Computed values

Cs2F12GeK2Sn in C2 / r2SCAN meta-GGA (remark: doubtful) / hole mass (harmonic mean over directions) 8.345 m_e
Cu3O5Sr2 in Cmmm / rev-vdW-DF2 / density of states within about 0.4 eV of the Fermi level 0.276 states/eV per atom
C2N2NbTi3 in R3m / PET-MAD-S 1.6 (machine-learned potential) / lowest optical phonon at the zone centre (negative if imaginary) 122.3 cm⁻¹
O4TiV in P-1, S-on-O substitution (site 3 of 4), 1/24 substitution / EV93 / net spin moment of the cell 5.989 μB / largest spin moment on one atom 0.973 μB
PdSrTe in P-6m2 / PET-MAD-S 1.6 (machine-learned potential) / shear modulus (Hill average) 29.04 GPa / Young's modulus (Hill average) 74.92 GPa / elastic constant C11 127.3 GPa / elastic constant C12 66.32 GPa / elastic constant C13 28.51 GPa / elastic constant C33 72.46 GPa
AuGa2IrLa(100) in P4/nmm, d_slab = 6.4 Å / DFT (PBEsol) / density of states within about 0.2 eV of the Fermi level 0.585 states/eV per atom
Pt2S3Se in Pm / HSE03 / computed band gap 0.69 eV
GeSe4Sn in P1 / r2SCAN meta-GGA (remark: doubtful: it includes the strain energy of another functional's geometry) / formation energy -0.33 eV per atom
BaIr in P63/mmc, neutral C interstitial, 32-atom cell / HSEsol (remark: doubtful) / density of states within about 0.4 eV of the Fermi level 0.382 states/eV per atom
Br6InScTl2 in R3, neutral vacant Tl site (site 2 of 2), 30-site supercell / HSE06 hybrid DFT / computed widest gap near the Fermi level 1.990 eV / computed gap between filled and empty levels 0.768 eV / net spin moment of the cell 1 μB / largest spin moment on one atom 0.369 μB
CaRhSn2(001) in Cmcm, d_slab = 7.5 Å / r2SCAN+SOC (remark: doubtful) / density of states within about 0.2 eV of the Fermi level 0.469 states/eV per atom
HfS2SeSn2Te3 in P1 / r2SCAN+D3(BJ) (remark: doubtful: it relaxed to a cell whose proportions differ from the given one's by over 8%) / volume 29.0 Å³ per atom